DFT results

| Formula | Space group | Case | Theory | Result |
|---|---|---|---|---|
| monoclinic YScN₂ | Cm, No. 8 | neutral Sc on the Y site (site 3 of 3), 36-atom simulation cell, with respect to the elemental phases | DFT (PBEsol) | ΔEf -0.36 eV |
| monoclinic AuCuAl₂ | P2₁/m, No. 11 | - | DFT (PBEsol) | lowest zone-center optical phonon frequency (negative if imaginary) 65.50 cm^-1 |